{"formula": "Zr3TiO8", "sg": "I-42m", "case": "(110) surface", "xc": "r2SCAN+rVV10", "surface energy γ [J m-2]": 1.82}
{"formula": "monoclinic GaKCs2OS2(100) surface", "sg": "#14", "xc": "r2SCAN meta-GGA", "surface energy γ [J m-2]": 0.32}